Task: estimate the GGA-PBEsol result for the (010) surface of BaAg5Ga2 (space group Immm) (7.5 Å film).
Answer: work function Φ 3.69 eV

Task: estimate the r²SCAN+SOC result for In3Pt2Ca3 (space group P-62m, no. 189).
Answer: mean atomic volume 24.5 Å3/atom

Q: What does vdW-DF3-opt2 give for Zn3Mg3Hg2Cd2Se10 (space group Pm, no. 6) (remark: doubtful: it includes the strain energy of another functional's geometry)?
A: The formation energy from the elements is -0.74 eV atom⁻¹.

Task: estimate the HSE result for Al2GaInP4 (space group I-4, no. 82).
Answer: calculated largest E_g near the Fermi energy 2.376 eV and calculated occupied-unoccupied gap 2.376 eV

Q: What does r²SCAN+D3(BJ) give for a 2D form of GeP (germanium phosphide) (space group R3m, no. 160) (2 layers)?
A: The mean nearest-neighbour distance is 2.334 Å, the height difference Δz between the highest and lowest atoms is 12.29 Å and the mean interlayer spacing ⟨d⟩ is 7.728 Å.

Q: What does GGA-PBEsol give for an antimony-for-bismuth substitution (Sb_Bi) (site 1 of 2) in Bi2Ca2O7 (space group Imma, no. 74) (1 in 8)?
A: The substitution energy E_sub is -2.23 eV.

Q: What does r²SCAN-L give for a beryllium-for-aluminum substitution (Be_Al) in MnAl (manganese aluminum) (space group Pm-3m, no. 221) (1 in 16)?
A: The electronic density of states near the Fermi level (within about 0.4 eV) is 0.752 states/eV per atom, the spin polarisation in the vicinity of the Fermi level is -21.21 %, the total spin magnetic moment of the cell is 45.2 μB and the maximum local spin moment is 2.942 μB.

Task: estimate the GGA-PBEsol result for a neutral Sn-on-Se antisite (2-fold site) in a sheet of Sn3Se3S (28-atom cell) (remark: doubtful).
Answer: VBM depth below vacuum 4.53 eV

Q: What does HSE12 give for Sc2AsTe (11-20) (space group P6_3/mmc, no. 194) (5.9 Å film)?
A: The work function Φ is 3.67 eV.

Q: What does HISS give for ZnNiCaSr (11-20) (space group R3m, no. 160) (8.3 Å film)?
A: The work function Φ is 2.89 eV.

Task: estimate the r²SCAN+D3(BJ) result for the (010) surface of Sc2S3 (space group C2/c) (21.7 Å film).
Answer: CBM depth below vacuum 4.42 eV

Q: What does r²SCAN+SOC give for ordered MgIn0.8Al0.2 (space group P4/mmm, no. 123) (remark: doubtful: it includes the strain energy of another functional's geometry)?
A: The formation energy from the elements is -0.10 eV atom⁻¹.

Q: What does r²SCAN give for a zirconium-for-magnesium substitution (Zr_Mg) in VMg2O4 (space group Fd-3m, no. 227) (1 in 8)?
A: The electronic density of states near the Fermi level (within about 0.4 eV) is 0.236 states/eV per atom, the spin polarisation in the vicinity of the Fermi level is 99.98 %, the total spin magnetic moment of the cell is 6 μB and the maximum local spin moment is 1.521 μB.

Q: What does r²SCAN give for ScAgSe2 (space group R3m)?
A: The calculated largest E_g near the Fermi energy is 1.177 eV and the calculated occupied-unoccupied gap is 1.177 eV.

Q: What does r²SCAN+D3(BJ) give for Mo2Sn2S5Se3 (space group Cm, no. 8) (remark: doubtful)?
A: The hole effective mass (harmonic mean over directions) is 1.013 mₑ.

Task: estimate the GGA-PBEsol result for K2SbBr5 (100) (space group C2, no. 5) (11.8 Å film).
Answer: mean nearest-neighbour distance 2.835 Å, z_max − z_min of the slab's atomic positions 9.925 Å and shortest interatomic contact 2.574 Å